Simulation summary

PBEsol, harmonic run on NaRh2As2 (I4/mmm), element: Na finished: lowest optical phonon at Γ (negative if imaginary) by PBEsol = 112 cm⁻¹, highest phonon at Γ without the LO shift by PBEsol = 267 cm⁻¹, lowest phonon among the waves that double the cell (negative if imaginary) by PBEsol = 14 cm⁻¹, most imaginary phonon (negative, or 0 if there is none) by PBEsol = 0 cm⁻¹, top of the phonon spectrum by PBEsol = 274 cm⁻¹, mean phonon frequency by PBEsol = 162 cm⁻¹
r²SCAN run on K₂ZnO₂ (I4/mmm) finished: density = 2.92 g/cm³, energy above competing phases = 33 meV/atom, cohesive energy = 3.22 eV/atom; vs experiment: K2ZnO2 (Ibam): density 3.36 g/cm³ (single crystal, directly measured, not X-ray)
r2SCAN+U run on Li₃CoF₅ (P2₁/c) finished: density = 3.41 g/cm³, energy above competing phases = 45 meV/atom
r2SCAN+rVV10 run on TlZnS2 (P-3m1) finished: net moment = 0.00 μB/atom
r²SCAN run on Ni₃P (trinickel phosphide) (R3) finished: energy above competing phases = 108 meV/atom, states at Fermi level = 0.57 per eV per atom
r2SCAN+rVV10, averaged at 300 K run on RbCuSc₂Se₄ (Cmcm) finished: mean hole mass = 0.62 mₑ
r²SCAN run on pyrite platinum pernitride finished: density = 13.23 g/cm³, energy above competing phases = 359 meV/atom, cohesive energy = 4.74 eV/atom
r2SCAN+U run on Li₂CoO₃ (C2/c) finished: net moment = 0.00 μB/atom
r2SCAN+rVV10 run on A15 Ta₃Sb finished: density = 15.22 g/cm³, energy above competing phases = -19 meV/atom, cohesive energy = 7.14 eV/atom, states at Fermi level = 0.29 per eV per atom
HSE06 run on CdInAlTe₄ (I4̄) finished: theoretical least direct gap = 2.14 eV
r²SCAN run on Fr₂YAcS₄ (R3̄m) finished: theoretical band gap = 2.70 eV
r²SCAN run on NiSi₆ (P3̄m1) finished: energy of formation = -0.04 eV/atom
PBE run on ScFe₄Be₈ (I4/mmm) finished: largest atomic moment = 0.91 μB, magnetisation = 0.26 T, size of the spin polarisation at Fermi level = 17 %, lead of parallel spins over the best other order = 5 meV per magnetic atom
r2SCAN, of the electrons alone run on NaTlCO₃ (C2/m) finished: birefringence = 0.335, refractive index = 1.930
PBEsol run on Y₂PtZn (Fm3̄m), wavelength: 633, thickness: 10 finished: chroma C* = 17, share of sunlight that a flat surface absorbs = 41 %, share of daylight that a film 10 nm thick passes = 53 %, width of the hyperbolic range of photon energy = 0.00 eV
optB86b-vdW run on TeICl (P2₁/m) finished: volume = 32.8 Å³/atom
r²SCAN run on LaNi₂H₄ (Cmmm) finished: volume = 10.6 Å³/atom
r2SCAN+rVV10 run on Na₃TcO₂N₂ (Fmm2) finished: volume = 15.7 Å³/atom
r2SCAN+U run on KNi₂CoO₆ (P3̄1m), temperature: 300 finished: free path beyond which half of the heat is carried at 300 K by the Boltzmann equation in r2SCAN+U = 41.0 nm
HSE06 run on alpha-bismuth(III) oxide (P2₁/c) finished: theoretical band gap = 3.26 eV; vs experiment: band gap 2.85 eV (α, monoclinic)
r2SCAN+rVV10, from the optical spectrum run on CaBeGe (P4/nmm) finished: plasma energy of the free electrons = 1.99 eV
r²SCAN run on LiMgIn (P3m1) finished: theoretical band gap = 0.00 eV
r2SCAN+rVV10 run on zirconium tin carbide MAX phase finished: highest plasma frequency of any direction = 5.42 eV, difference between the highest and the lowest plasma frequency = 2.07 eV
r2SCAN, at 0 K, by one route run on RaBaNb2O7 (Cmc21) finished: spontaneous polarisation = 33.3 μC/cm²